First-principles data

We ran r²SCAN+U on CaMn4O5 (space group I4/m) and found that its maximum local magnetic moment is 4.20 μB, its spontaneous magnetization is 0.00 T and its energy by which FM order is favored over the best competing order is -50 meV per magnetic atom. We ran r2SCAN on Ba2AgBi (space group Fm-3m) and found that its formation energy from the elements is -0.79 eV atom⁻¹. When Pb3W2O9 (space group C2) is calculated with r²SCANh, the calculated VBM–CBM gap is 3.97 eV. When Ba2Ag7 (space group Cmcm) is calculated with r²SCAN+rVV10, the volume is 23.0 A^3/atom. When Y2SbO4(AsO4) (space group P2/c) is calculated with r2SCAN, the volumetric mass density is 5.72 g/cm3, the formation energy with respect to competing phases is 42 meV per atom and the cohesive energy is 5.62 eV atom⁻¹. We ran r2SCAN on a (10-11) slab of Ba6PtHf5O18 (space group R-3m) and found that its surface formation energy is 1.22 J/m². We ran r2SCAN on Sc3V5N (space group P4/mmm) and found that its formation energy from the elements is -0.41 eV atom⁻¹. We ran HSE06 on ordered CsSn2.5Si1.5B8N8F12 (space group P1) and found that its electronic dielectric constant is 2.42, its lowest optical phonon frequency at Γ is 2 cm-1 and its maximum zone-center phonon frequency with LO-TO splitting is 1548 cm-1. When YTiRuO6 (space group C2/m) is calculated with r²SCAN, with HSE06's ε∞, the low-frequency dielectric constant is 31.1. When Rb12Th6Se19 (space group Cm) is calculated with r²SCAN+rVV10, the volume is 34.6 A^3/atom. When HgSbAs (space group R3m) is calculated with r²SCAN+rVV10, the modulus of rigidity is 10 GPa and the Young modulus is 26 GPa. We ran r2SCAN on Sn2AsTe (space group R-3m) and found that its net magnetic moment μ is 0.00 μB/atom. When YMg2Si2 (space group P4/mmm) (spin-orbit: if heavy) is calculated with r²SCAN with the coupling to phonons, the Sommerfeld constant from r2SCAN with any spin-orbit coupling correction included is 4.76 mJ/(mol K²). We ran r2SCAN on copper and found that its compression modulus is 164 GPa. Experiment gives Cu (Fm-3m) a bulk modulus of 140 GPa (fcc). We ran r²SCAN with the gap of HSE06, with independent particles on cubic lutetium oxide and found that its maximum principal long-wavelength index of refraction is 1.93 and its E_0 (Wemple-DiDomenico model) is 10.9 eV. We ran HSE06 on MgP2N4 (space group I-42d) and found that its calculated VBM–CBM gap is 4.56 eV. When a (111) slab of V2Ru4ZnSn (space group P4/mmm) is calculated with r2SCAN, the vacuum work function is 4.15 eV. When a (11-20) slab of Sc2WOs3 (space group P63/mmc) is calculated with LDA, the vacuum work function is 4.35 eV. When a (501) slab of germanium dioxide (space group C2/m) is calculated with r2SCAN, the surface formation energy is 1.13 J/m². When Tl5SrTiNbSe8 (space group P21) is calculated with r²SCAN+rVV10, the formation energy from the elements is -0.94 eV atom⁻¹. When MgAl2Zr6N9 (space group R3m) is calculated with r2SCAN, the volumetric mass density is 5.85 g/cm3, the formation energy with respect to competing phases is 70 meV per atom, the cohesive energy is 6.53 eV atom⁻¹ and the total DOS at the Fermi energy is 0.20 per eV per atom. When Hf(CN2)2 (space group Fddd) is calculated with DD-r²SCANH with spin-orbit coupling, the bandgap difference (lowest direct − fundamental, DD-r2SCANH) is 0.24 eV. We ran r²SCAN+rVV10 on the (001) surface of LaY3Rh3PtSbTe3 (space group Amm2) (remark: may be polar) and found that its surface formation energy is 1.14 J/m². We ran r2SCAN on the (101) surface of Bi2O3 (space group P-421c) and found that its surface formation energy is 0.37 J/m².